Computed values

Within r2SCAN on r2SCAN+rVV10 geometries, C in place of O at the 180° domain wall on (010) in polar orthorhombic (Pca21) Hf0.5Zr0.5O2 (with the tetragonal pattern reversed and the polar layers in register, which is locally Pbca, cations ordered in planes that alternate along c, charge -2, defect at (0.25, 0.75, 0.25) of the non-polar parent's cell, 3-fold O site, one defect per 53 Å² of wall, wall moving with oxygen crossing the cation plane) (remark: not checked against measurements) is found to have a total barrier to moving the same area of domain wall with no defect present of 0.774 eV.

Within ωB97M-V without VV10//ωB97X-D3(BJ), gaseous LuF3 (name: lutetium trifluoride) (remark: not checked against measurements) is found to have a mean static electronic polarisability of 4.38 Å^3.

An O atom (bonded to 2 H, and to Al of the surface) of intact adsorbed H2O on clean α-Al<sub>2</sub>O<sub>3</sub>(0001) surface (coverage 0.73 per nm²) was studied in PBEsol ΔSCF on r2SCAN+rVV10 geometries (remark: not checked against measurements), where its shift in O 1s core ionisation energy relative to oxygen attached to 2 H in H<sub>2</sub>O gas equals 1.00 eV.

Within ωB97M-V without VV10//ωB97X-D3(BJ), gaseous ZrEtCl2 (name: dichloro(ethyl)zirconium) is found to have a μ of 3.36 D.

Within PBEsol + Landauer transport, the asymmetric 45° grain boundary (-3 0 -1)/(5 -3 4) in C11b WSi2 (remark: the same calculation in r2SCAN missed its lab check on pure metals' clean boundaries; sensitive to the cell, as the crystal has few channels; a form of nearly equal energy has another resistance) is found to have a resistance–area product (RA) of 23.4 fΩ m², a mean reflection coefficient for electrons arriving from the (-3 0 -1) grain of 76.4 %, a mean reflection coefficient for electrons arriving from the (5 -3 4) grain of 77.9 % and a G/A (Landauer) of 0.03303 ×10¹⁵ S/m².

Within r2SCAN+rVV10, charge-compensated Y/Sc co-doped polar orthorhombic Hf<sub>0.5</sub>Zr<sub>0.5</sub>O<sub>2</sub> (Pca2_1) with Y on 6.25% and Sc on 6.25% of cation sites and vacancies on 3.12% of O sites (stress-free, one quasi-random Hf14Zr14Y2Sc2O62 cell, single domain, axis 1 the long one and 3 along the polarization as counted from fluorite) (remark: not checked against measurements; the polar phase is strongly distorted; functionals disagree widely) is found to have a piezoelectric strain constant d<sub>33</sub> of 0.4 pm/V and an effective thin-film piezoelectric constant d33,f, clamped in plane, along c of 1.89 pm/V.

Within PBEsol (partly with r2SCAN force constants) + T-matrix and Boltzmann transport, Ge on C's site in 4H-SiC (P63mc) (4H polytype, hexagonal (h) C site, charge +2, 2 unpaired electrons, no free-carrier scattering, 1e20 defects/cm³) (remark: the same calculation in r2SCAN missed its lab check on dopants that give free carriers; the defect's scattering is probably a little low; leaves out scattering by the defect's spin or reorientation; rough, as its electronic state depends on the k-points; the force constants are rough; sensitive to a small gap between the defect's levels) is found to have an average defect scattering rate of 2 THz phonons from the force-constant difference alone of 17 ns⁻¹, an average defect scattering rate of 3 THz phonons from the force-constant difference alone of 300 ns⁻¹, an average defect scattering rate of 4 THz phonons from the force-constant difference alone of 250 ns⁻¹, an average defect scattering rate of 6 THz phonons from the force-constant difference alone of 190 ns⁻¹, an average defect scattering rate of 8 THz phonons from the force-constant difference alone of 230 ns⁻¹ and an average defect scattering rate of 12 THz phonons from the force-constant difference alone of 130 ns⁻¹.

the reaction MoOCl3* + AlH3* → AlH3Cl* + MoOCl2* on Mo(110) was studied in harmonic transition-state theory on r2SCAN+rVV10//rev-vdW-DF2 (remark: the same calculation in rev-vdW-DF2 missed its lab check on barriers; only an estimate, as no saddle converged; further bonds break past the saddle), where its log10 of the forward rate constant in s⁻¹ at 200 °C, per site at unit coverages equals 2.5, its log10 of the forward rate constant in s⁻¹ at 300 °C, per site at unit coverages equals 4.2 and its log10 of the forward rate constant in s⁻¹ at 400 °C, per site at unit coverages equals 5.4.